* AlV(101) surface (P4/mmm): r²SCAN surface formation energy 1.5 J m⁻²